First-principles data

| Compound | Space group | lab value | Functional | Modulus of rigidity [GPa] | Young's modulus (Y) [GPa] |
|---|---|---|---|---|---|
| SnMn3C | Pm-3m | - | r²SCAN | 61.9 | 152 |
| RuO2 | P42/mnm | - | r²SCAN | 109.1 | 288 |
| TiN | F-43m | TiN (Fm-3m): shear modulus 176.2 GPa, Young's modulus 450 GPa (298 K) | r²SCAN | 92 | 241 |
| Bi3Co5Zr5 | R3m | - | r²SCAN | 55 | 144 |
| AlPO4 | I-4 | AlPO4 (berlinite, P3121): shear modulus 33 GPa (298 K, isotropic average, constant electric field) | r²SCAN+rVV10 | 23 | 51 |
| AlTaOs2 | P-3m1 | - | r²SCAN | 156 | 396 |
| CuPd5V4 | P4/m | - | GGA-PBEsol | 94 | 246 |
| NbCrN | P4/nmm | - | GGA-PBEsol | 175 | 441 |
| layered CrLiO2 | R-3m | - | r²SCAN+U+rVV10 | 91 | 225 |
| Sc2Te3 | Fddd | - | r²SCAN | 26 | 64 |
| MnCs3Cl5 | I4/mcm | - | r²SCAN+U+rVV10 | 9 | 23 |
| ReMo2Ba4O12 | R-3m | - | r²SCAN+U | 62 | 158 |
| cubic BAs | F-43m | shear modulus 128 GPa (cubic), Young's modulus 388 GPa (cubic, single crystal) | r²SCAN | 137 | 310 |
| Hg2AuIrRh2Y2 | Pmmm | - | r²SCAN+rVV10 | 51.2 | 137 |
| SnCa2S4 | Cm | - | r²SCAN+rVV10 | 15 | 40 |
| AlN | F-43m | AlN (P63mc): shear modulus 131 GPa (ceramic, average over several tests, plate impact tests); AlN (phase not stated): Young's modulus 320 GPa (298 K, sintered engineering ceramic, bending) | r²SCAN | 132 | 328 |